DFT results

- Co single atom on pristine GaSe monolayer, free-standing: HSE06+rVV10 on r2SCAN+rVV10 geometries (remark: the same calculation in r2SCAN+rVV10 missed its lab check) binding energy at the global-minimum site with respect to the free atom, positive if bound 2.57 eV, saddle-point energy for permeation relative to the free atom -0.97 eV
- anatase TiO2 (I41/amd), Fe on Ti's site, charge +1, spin 3/2, about D2d symmetry, nucleus: Fe with 6 O at 1.85 to 1.86 Å, part of the defect and with the most spin: hybrid DFT (HSE06) (remark: transition-metal guests' couplings missed their lab check; a lower, rearranged state exists; the orbital term is left out, and may be large) A_iso(⁵⁷Fe) -15.0 MHz, ⁵⁷Fe dipolar hyperfine parameter A_dip (A∥ = A_iso + 2A_dip) -0.01 MHz
- rutile TiO2, (101) film strained 25% of the way to the lattice of RhO2, space group P21/c, the ideal rutile cell's axes: DFT-LDA (remark: the same calculation in PBEsol on the r2SCAN+rVV10 structure missed its lab check) ε∞ along a 7.49, electronic dielectric constant ε∞ along b 7.44, optical dielectric constant along the c axis 8.85
- bare Mo(110) slab, inhibitor layer of tris(dimethylamino)(methyl)silane (bound by SiMe(NMe2)3 → SiC5H15N2* + C2H6N*), 1.54 nm² supercell: RPBE//r2SCAN+rVV10 (remark: r2SCAN+rVV10 missed its lab check on layers' densities and losses) stepwise reaction energy per added molecule for a coverage increase from 0 to 0.7 molecules/nm² -0.89 eV, stepwise reaction energy per added molecule for a coverage increase from 0.7 to 1.3 molecules/nm² 0.52 eV, stepwise reaction energy per added molecule for a coverage increase from 1.3 to 2 molecules/nm² 6.22 eV
- amorphous In-Ga-Zn oxide (In:Ga:Zn = 5:1:3), In atom (bonded to 6 O; 3.66 Å from the defect) at interstitial H (charge -1; as H on metal; nearest metals In at 1.8 Å, In at 2.1 Å, Zn at 2.3 Å, In at 3.2 Å and In at 3.3 Å): HSE06 on r2SCAN geometries (remark: such values missed their lab check, which had only other elements; a learned potential made the glass; usually not the lowest form at this charge; includes a lasting rearrangement of the glass; the sign means little, as η is near 1) C_Q (e²qQ/h) of ¹¹⁵In 190 MHz
- reaction Ru(cymene)(chd)* → Ru(chd)* + cymene* on Ru(0001) precovered with 0.6 cymene per nm², 1.59 nm² cell, chd: 1,3-cyclohexadiene, cymene: p-cymene: RPBE//rev-vdW-DF2 (remark: the barrier may be too high, as the path starts above the reactants' lowest state; the reactant is unbound in this method, so this means little) energy barrier for the surface reaction from the adsorbed initial state 0.84 eV
- brookite TiO2 with 4 Sn for Ti in 8 formula units, one quasi-random cell, stress-free: DFT (PBEsol) (remark: the same calculation in r2SCAN+rVV10 missed its lab check; these methods wrongly put other TiO2 phases below rutile; the brookite cell's phonons weren't tested) energy relative to rutile 53.0 meV per formula unit
- amorphous 1:1:2 indium-gallium-zinc oxide, Zn atom (bonded to 4 O; to 5 O without the defect; 3.86 Å from the defect) at an O vacancy holding two H (charge +2; as one H on metal and a hydroxyl; the missing O was bonded to 2 In and 2 Zn; nearest metals In at 2.0 Å, Zn at 2.5 Å, In at 2.8 Å, Zn at 3.1 Å and Zn at 3.5 Å): DFT (r2SCAN) (remark: not checked against measurements; a learned potential made the glass; without the cell's charged background, about 0.2 eV higher per unit of positive charge; with the core hole its sign may differ) initial-state Zn 1s binding energy relative to the average for zinc in the defect-free film 0.23 eV, initial-state Zn 1s core-level binding energy shift relative to the same atom in the defect-free structure 0.24 eV
- methylated amorphous SiO2 (a model of SiOCH), with 2.8 Si-CH3 and 1.4 OH per nm², carrying the product of O-H* + Ru(C6H6)(chd) → O-Ru(C6H6)(chd·H)*, reaction Ru(C6H6)(chd·H)* + H2 → RuH(C6H6)(chd·H)* + H* (with that H on an atom that held the fragment), 1.45 nm² supercell: rev-vdW-DF2//r2SCAN+rVV10 (remark: not checked against measurements; a product has no bond to the surface, and might desorb; one patch of a glass that a learned potential made; other bonds change too; the slab may have a lower form) ΔE, separated reactants → adsorbed products -0.38 eV
- fivefold site on the (100) surface of ScF3, reaction Sc(HCOO)2* + F* + HCOOH(g) → Sc(HCOO)3* + HF(g) at a top Sc atom (originally bonded to 5 F), 1.62 nm² surface cell: r2SCAN+rVV10 (remark: not checked against measurements; a state may be metastable) ligand uptake energy (negative = exothermic) 0.09 eV
- the reaction SiFI2* → SiFI* + I* on Ni/Si-terminated NiSi(111): rev-vdW-DF2 (remark: this method missed its lab check) energy barrier for the surface reaction from the adsorbed initial state 0.09 eV
- gaseous GaH3(PMe3)⁻, doublet, in loosely held pieces, anion of: trihydrido(trimethylphosphine)gallium: ωB97X-D3(BJ) (remark: the ion is at best metastable) shortest d(Ga–H) 1.613 Å, Ga–P separation 4.860 Å
- TiN(100) (clean surface), O atom (bonded to C) of intact adsorbed CO, at a coverage of 0.86/nm²: PBEsol ΔSCF on r2SCAN+rVV10 geometries (remark: not checked against measurements) ΔBE(O 1s) vs. O bonded to C in CO(g) (adsorbate-free surface work function Φ added) -6.77 eV
- a-SiN:H ([H] = 20 at.%, cell composition Si44N62H26), reaction Si-N + NH3 → Si-NH2 + H-N of one molecule with one Si-N bond, single site selected for low ETS, d(Si–N) = 1.78 Å, attacked Si bonded to 1 H + 3 N, leaving N to 3 Si, ∠Si–N–Si = 107° and 120° from this bond: PBE0-D3(BJ) on r2SCAN+rVV10 geometries (remark: barely checked against measurements; the glass is a bond-switching model; probably about 0.2 eV too low, to judge by coupled cluster on molecules) reaction barrier measured from the free molecule and the empty glass 0.37 eV, activation energy relative to the molecule's lowest-energy state next to the bond 0.12 eV
- MgO(100) at zero adsorbate coverage, reaction Mg* + GeCl4(g) → [1 Ge in Mg's place, with 2 Cl adsorbed]* + MgCl2(g) at a top Mg atom (originally bonded to 5 O), 1.41 nm² surface cell: HSE06-D3(BJ)//r2SCAN+rVV10 (remark: not checked against measurements) reaction energy of the conversion 0.41 eV
- Si(CH3)(OC(CH3)(CHC(CH3)(O)))* on Cu(111): rev-vdW-DF2 minimum bond length from adsorbed-species silicon to surface copper 2.31 Å, minimum bond length from adsorbed-species oxygen to surface copper 2.21 Å, internal C-Si bond length of the adsorbate 1.89 Å, internal Si-O bond length of the adsorbate 1.72 Å, longest O-C bond length in the adsorbate 1.34 Å, maximum C–C bond distance in the adsorbate 1.51 Å